orthorhombic Ni2InSb (Pmn21), (100) surface, 5.7 Å thick film
functional: RPBE
surface energy per unit area: 1.07 J/m2

trigonal AlBN2 (P3m1), (11-20) surface, 7.1 Å thick film
functional: PET-OMAD-S (machine-learned potential)
surface energy per unit area: 1.10 J/m2

AgInTe2 (I-42d), (110) surface, 9.1 Å film
functional: SevenNet-0 (machine-learned potential)
surface energy per unit area: 0.21 J/m2

orthorhombic InGaAsSb (Pmm2), (100) surface, 6.6 Å thick film
functional: GGA-PBE
surface energy per unit area: 0.44 J/m2

cubic CaAu2Cd (Fm-3m), (110) surface, 9.7 Å thick film
functional: GGA-PBEsol
surface energy per unit area: 0.74 J/m2

cubic chromium (Cr) (Im-3m), (001) surface, 7.0 Å thick film
functional: GGA-PBEsol
remark: doubtful
surface energy per unit area: 4.11 J/m2
expt.: Cr (Im-3m): mean surface energy = 2.3 J/m² (at the melting point)

cubic rubidium hexabromoantimonate(IV) (Rb2SbBr6) (Fm-3m), (111) surface, 6.1 Å thick film
functional: PET-MAD-S 1.6 (machine-learned potential)
surface energy per unit area: 0.09 J/m2

Au (Im-3m), (111) surface, 17.8 Å film
functional: EAM (force field)
surface energy per unit area: 0.99 J/m2
expt.: Au (fcc, Fm-3m): mean surface energy = 1.4 J/m² (solid surface tension)

CaC2-type barium peroxide, (001) surface, 6.9 Å thick film
functional: r²SCAN
surface energy per unit area: 0.34 J/m2

WC-type niobium nitride (P-6m2), (11-20) surface, 14.8 Å thick film
functional: RPBE
remark: doubtful: it includes the strain energy of another functional's geometry
surface energy per unit area: 2.64 J/m2

trigonal InGa2As2Sb (P3m1), (11-20) surface, 8.4 Å thick film
functional: DFT-LDA
remark: doubtful: it includes the strain energy of another functional's geometry
surface energy per unit area: 0.63 J/m2

monoclinic Sn7S2Se5 (C2/m), (100) surface, 8.4 Å thick film
functional: GGA-PBEsol
surface energy per unit area: 0.36 J/m2

geversite (platinum diantimonide), (001) surface, 13.1 Å thick film
functional: GGA-PBE
surface energy per unit area: 0.70 J/m2

tetragonal Pb4SnS4Se (I4mm), (100) surface, 8.5 Å thick film
functional: PET-MAD-S 1.6 (machine-learned potential)
surface energy per unit area: 0.22 J/m2

orthorhombic In3N2As (Imm2), (100) surface, 7.5 Å thick film
functional: PET-OMAD-S (machine-learned potential)
surface energy per unit area: 0.80 J/m2

orthorhombic Re2AlB2 (Cmmm), (110) surface, 11.7 Å thick film
functional: DFT-LDA
remark: doubtful: it includes the strain energy of another functional's geometry
surface energy per unit area: 3.20 J/m2